Simulation summary

| formula | symmetry | system | method | remark | result | observed |
|---|---|---|---|---|---|---|
| wurtzite CdSe | P63mc | - | M05-2X | - | calculated lowest direct bandgap 3.838 eV | band gap 1.73 eV (bulk) |
| Ta$_{3}$RuCN$_{3}$ | Pm, monoclinic | - | optB88-vdW | - | density of states within about 0.2 eV of the Fermi energy 0.201 states/eV per atom | - |
| Y$_{6}$C$_{3}$Se$_{2}$S | C2/m, monoclinic | - | HISS | - | enthalpy of mixing ΔH$_{mix}$ from the R$\bar{3}$m end members Y$_{2}$CS and Y$_{2}$CSe 5.137 meV/atom | - |
| Y$_{2}$Mn$_{3}$NiGe$_{4}$ | C222, orthorhombic | - | DFT-PBEsol | - | bulk modulus 125 GPa | - |
| MgTaPt$_{6}$ | Cmmm, orthorhombic | - | DFT (LDA) | - | formation enthalpy -0.61 eV/atom | - |
| FeCu$_{3}$C$_{6}$N$_{6}$ | P$\bar{3}$1m, trigonal | - | vdW-DF-cx | - | density of states within about 0.4 eV of the Fermi energy 0.473 states/eV per atom; spin polarisation of the electronic states near the Fermi level -38.85 %; largest single-site spin moment (m$_{max}$) 0.560 μ_B | - |
| Cs$_{3}$Au$_{2}$I | Immm, orthorhombic | fixed Cs$_{3}$Au$_{2}$Br cell | DFT (LDA) | without LO-TO splitting | ω$_{max}$(Γ) 130 cm^-1 | - |
| Rb$_{2}$NbF$_{4}$ | Fmmm, orthorhombic | - | DFT-r2SCAN | - | density 4.393 g/cm³; mean NN distance 2.337 Å; lattice constant a 6.046 Å; b-axis lattice constant 6.049 Å; unit-cell edge length c 14.05 Å; ⟨d⟩ from the Nb site to its 6 NNs 2.162 Å | - |
| Pt$_{2}$AgGa | I4/mmm, tetragonal | - | DFT-r2SCAN | - | lowest ω$_{opt}$(Γ) (< 0 if imaginary) 92.40 cm^-1 | - |
| Hg$_{4}$ZnSe$_{2}$Te$_{3}$ | Imm2, orthorhombic | shear strain of +4.5% between the [001] and [010] directions | DFT-PBEsol | - | strain energy 4.222 meV/atom; τ 0.981 GPa | - |
| SrMgAg$_{2}$Zn$_{2}$ | P$\bar{3}$m1, trigonal | - | DFT-HSE06 | without LO-TO splitting | ω$_{max}$(Γ) 202 cm^-1 | - |
| VPd$_{5}$ | Cmmm, orthorhombic | - | PBEsol+DMFT | - | largest long-lived d-shell local moment in the paramagnetic state 1.116 μ_B; largest unscreened (instantaneous) d-shell local moment 2.172 μ_B; quasiparticle mass renormalisation 1.695 | - |